Compound; Space group; System; Functional; Remark; Result
low-density a-InGaZnO4 model with ρ = 5.53 g·cm⁻³; -; "O atom (bonded to 1 In and 2 Ga; 3.85 Å from the defect) at two interstitial H from a split H2 (charge 0; as one H on metal and a hydroxyl; the metals nearest to either H are Zn at 1.7 Å, Zn at 1.7 Å, Zn at 2.3 Å, Ga at 2.4 Å and Ga at 2.6 Å)"; r2SCAN; "such values missed their lab check; a learned potential made the glass"; "quadrupole coupling C_Q of ¹⁷O 6.16 MHz; field-gradient asymmetry η 0.22"
aqueous cleavage of the Si-O bond of Si(OH)3-OC(O)CH3 (a cluster model of deposited SiO2) by H3PO4; -; with 3 extra explicit water molecules and 1 M etchant, via an associative route; r²SCAN-D4/SMD//B3LYP-D4; this method missed its lab check; "Gibbs energy of the reactant complex relative to the separated reactants (25 °C) 0.3 kJ/mol; Gibbs energy of the first transition state relative to the separated reactants (Si-O forms, 25 °C) 29.1 kJ/mol; Gibbs energy of the intermediate relative to the separated reactants (adduct, 25 °C) 11.3 kJ/mol; Gibbs energy of the product complex relative to the separated reactants (25 °C) -23.0 kJ/mol"
monoclinic zirconia; No. 14; C substituting for O adjacent to Sr substituting for Zr, charge 0, on the O site with 3 Zr at 2.05 to 2.16 Å, atom: C with 2 O at 1.46 to 1.57 Å, 3 Zr at 2.18 to 2.45 Å and 1 Sr at 2.76 Å, part of the defect; r²SCAN ΔSCF; such values missed their lab check; initial-state part of the C 1s shift (relative to interstitial C at charge +4) -5.42 eV
SiGe (F-43m) with V on 6.25% of the Ge sites (1.5×10²¹ cm⁻³); -; ordered alloy, periodic array of neutral dopants, at the undoped r2SCAN lattice; r2SCAN; the same calculation in HSE06 missed its lab check; change from spin-orbit coupling in the optical effective mass (undoped host with as many holes in rigid bands) 5 %
diffusion of the substitutional S–V_Ir complex along the [1-10]-axis Σ3 (112) symmetric tilt grain boundary of IrAl (CsCl type); -; -; r2SCAN; not checked against measurements; segregation energy from the same defect in bulk IrAl (negative if bound) -1.17 eV
bimolecular gas-phase exchange Pt(CH2CHCH2)2 + BH3 → PtH(CH2CHCH2) + BH2CH2CHCH2; -; -; transition-state theory with Eckart tunneling on PBE0-D3(BJ)//ωB97X-D3(BJ); not checked against measurements; "log10 of the rate constant in cm³ molecule⁻¹ s⁻¹ (100 °C, high-pressure limit) -18.1; log10 of the rate constant in cm³ molecule⁻¹ s⁻¹ (200 °C, high-pressure limit) -15.6; log10 of the rate constant in cm³ molecule⁻¹ s⁻¹ (300 °C, high-pressure limit) -14.0; log10 of the rate constant in cm³ molecule⁻¹ s⁻¹ (400 °C, high-pressure limit) -13.2"
monoclinic gallium oxide; -; Ca substituting for Ga adjacent to a Ga vacancy, charge -1, spin 1/2, on the Ga site with 4 O at a mean 1.84 Å and the Ga site with 6 O at a mean 2.00 Å, about C1 symmetry, nucleus: Ga with 6 O at 1.93 to 2.18 Å, 2.18 Å from the atom with the most spin; PBEsol on HSE06 geometries; -; "quadrupole coupling eQVzz/h of ⁶⁹Ga 20.0 MHz; net spin on the atom (in its Voronoi cell) 0.002 electrons"
gas-phase ligand exchange Sb(N(CH3)2)3 + Al(CH3)3 → Sb(N(CH3)2)2(CH3) + Al(N(CH3)2)(CH3)2; -; -; transition-state theory with Eckart tunneling on r²SCAN-D4//ωB97X-D3(BJ); "not checked against measurements; overstated, as the saddle lies below the reactants"; "log10 of the rate constant in cm³ molecule⁻¹ s⁻¹ (100 °C, high-pressure limit) -14.0; log10 of the rate constant in cm³ molecule⁻¹ s⁻¹ (200 °C, high-pressure limit) -14.5; log10 of the rate constant in cm³ molecule⁻¹ s⁻¹ (300 °C, high-pressure limit) -14.7; log10 of the rate constant in cm³ molecule⁻¹ s⁻¹ (400 °C, high-pressure limit) -14.8"
bare tetragonal SrTiO3(001), SrO-ended; -; ordered monolayer of the amine C4H11N (R-NH2 → RNH2*, R = butyl), grafting density 3.3 molecules/nm², 1 per simulation cell; r²SCAN+rVV10 on rev-vdW-DF2 geometries; "this kind of calculation missed its lab check; such changes were mostly too negative"; change in work function on coating (the step in the vacuum level, with no band bending) 0.18 eV
gaseous TiC8Cl3H17N2 in the saturated vapor over solid Ti2(iPr-amd)2Cl6; -; molecular crystal, space group P21/c, 2 formula units per primitive cell; r²SCAN+rVV10//rev-vdW-DF2; "the same calculation in rev-vdW-DF2 missed its lab check on differences between like compounds; melting and decomposition are ignored"; mole fraction (at the temperature where the vapor pressure is 1 Torr) 1
substrate-free Hf0.5Zr0.5O2 film 8 cation layers thick, cut parallel to the (101) plane of the non-polar Pbcn crystal; -; hkl relative to a 4.9 Å × 5.7 Å × 5.2 Å cell, alternating Hf and Zr cation planes, each surface covered with 2 H2O per 41 Å² cell; r²SCAN on r²SCAN+rVV10 geometries; "the same calculation in r2SCAN+rVV10 missed its lab check; the bare film is only metastable; it may have no barrier to the lower form; only metastable"; energy change from the bare film (per H2O taken up, negative if favorable) -1.662 eV
titanium at the coincidence-lattice interface between the (111) face of Cu and the (110) face of Mo; -; solute on the most open Cu site, 1.11 nm² per solute atom, 10:8 surface-cell match, 5.3° rotation, Mo strain 0.3% and -1.7%; r2SCAN; "not checked against measurements; an idealized interface, with no sites tried inside the Mo"; segregation energy from a substitutional site in bulk Cu (negative if bound) -0.56 eV
TaN; P-62m; Be on N's site; optB86b-vdW on r²SCAN geometries; "not checked against measurements; may not be converged with the cell's size"; solution energy (against bulk Be and N2) 5.17 eV
low-cristobalite SiO2(101) (single-silanol coverage: 4.9 nm⁻²); -; "band of the bend of OH bonded to Hf and Si (mixed with the Si-O stretch of O bonded to Hf and Si; 2 modes per cell) at the reacting site after the step O-HfCl3* + MeNH2 → O-HfCl2(NHMe)* + HCl (earlier: HfCl4 binds at O-H and loses Cl as HCl), cell area 1.6 nm²"; r²SCAN+rVV10; "such values missed their lab check in r2SCAN+rVV10; the product may have lower forms"; "harmonic wavenumber (intensity-weighted mean) 1035 cm-1; harmonic wavenumber with D in place of H 982 cm-1"
orthorhombic Sb2Se3; Pnma; Bi on Sb's site, on the 4c site with 6 Se neighbours at a mean 2.95 Å, in the growth that favours it most, with chemical potentials relative to the elements of -0.37 eV for Bi and 0 eV for Sb; r²SCAN+rVV10 with HSE06 band edges; not checked against measurements; "formation energy with Fermi level at valence band top (charge +2) -0.20 eV; formation energy with Fermi level at valence band top (charge 0) 0.03 eV; formation energy with Fermi level in mid gap 0.03 eV"
hydroxylated wurtzite ZnO(0001), with 5.6 bridging OH per nm²; -; "surface Zn atom (bonded to 4 O; 1.4 Å below the adsorbate-free surface's top heavy atom) beside intact adsorbed SiMe3(NMe2), coverage 0.92 per nm²"; HSE06 ΔSCF on r²SCAN+rVV10 geometries; "its lab check passed, but had no case like this; the slab has an unscreened polarization field; the slab's own field lowers the top's lines by roughly 0.2 eV against the substrate's; a bond of the surface opens"; core-level Zn 2p3/2 binding-energy shift (relative to the substrate's own line) 0.68 eV